| compound | space group | theory | result |
|---|---|---|---|
| SmIrIn | P-62m | r2SCAN | number of electrons in occupied 5d states per Sm atom 2.1; band center ε_5d − EF of occupied Sm states -2.56 eV; number of electrons in occupied 5d states per Ir atom 8.2; band center ε_5d − EF of occupied Ir states -2.27 eV; number of electrons in occupied 5s states per In atom 1.1; band center ε_5s − EF of occupied In states -6.00 eV |
| Hf2SbTe2 | R-3m | r2SCAN+rVV10 | small-sphere absorption in water over the 400–700 nm range 10 μm²/μm³; small-sphere absorption in water over the 700–1350 nm range 9.8 μm²/μm³ |
| Cs2HgGaI3 | Immm | r2SCAN+rVV10 | number of electrons in occupied 5p states per Cs atom 6.0; band center ε_5p − EF of occupied Cs states -9.40 eV; number of electrons in occupied 5d states per Hg atom 9.9; band center ε_5d − EF of occupied Hg states -7.65 eV; number of electrons in occupied 4s states per Ga atom 1.7; band center ε_4s − EF of occupied Ga states -5.74 eV |
| ZrTa2Al | P4mm | r2SCAN | interband ε2 at 3 eV 17; interband ε2 at 5 eV 12 |
| Rb2Ba6Sb5HO | I4/mcm | r2SCAN+rVV10 | conduction-band effective mass parallel to the ab plane 1.2 mₑ; electron effective mass along the c axis 7.0 mₑ |
| Rh2TaGa | I4/mmm | r2SCAN | lightness (L*) 77; color coordinate a* -1; yellowness (b*) -1; CIELAB chroma 2 |
| ScCu5Au6 | Cmmm | r2SCAN | number of electrons in occupied 3d states per Sc atom 1.9; band center ε_3d − EF of occupied Sc states -3.24 eV; number of electrons in occupied 3d states per Cu atom 9.8; band center ε_3d − EF of occupied Cu states -2.58 eV; number of electrons in occupied 5d states per Au atom 9.7; band center ε_5d − EF of occupied Au states -5.01 eV |
| Y2Sn3Sb | I41/amd | r2SCAN | elastic modulus c11 114 GPa; elastic modulus c12 51.2 GPa; elastic modulus c13 42.0 GPa; elastic modulus c33 74.5 GPa; elastic modulus c44 39.6 GPa; elastic modulus c66 61.0 GPa |
| MnGeO | P1 | r2SCAN | G 31.1 GPa; Young's modulus 80.4 GPa; Poisson coefficient 0.29; crystal density 5.37 g/cm3; bulk modulus 58.7 GPa; Ranganathan–Ostoja-Starzewski anisotropy index 1.6 |
| AcMg3Sb3 | R-3 | r2SCAN+rVV10 | volume 32.2 Å³ per atom |
| Cs3LaPm2S6 | C2/m | r2SCAN+rVV10 | energy spacing of the two uppermost valence bands 0.00 eV |
| Cs2CeSnSe4 | P2/m | r2SCAN+rVV10 | hole mass 4° off the a-axis 0.50 mₑ; effective mass of holes in the b direction 2.1 mₑ; m* of holes at 4° from the normal to (001) 3.9 mₑ |